hybrid DFT (HSE06) gives the complex formed by a substitutional Ca impurity at the Hf site and a substitutional Mg impurity at the Hf site in monoclinic HfO$_{2}$ [P2$_{1}$/c, No. 14] (remark: the host may rearrange around Ca_Hf–Mg_Hf(-2)) a binding energy for ($\mathrm{Ca_{Hf}}$–$\mathrm{Mg_{Hf}}$)′′ formed from $\mathrm{Ca_{Hf}}$′′ + $\mathrm{Mg_{Hf}}^{×}$ (> 0 is attractive) of 0.81 eV.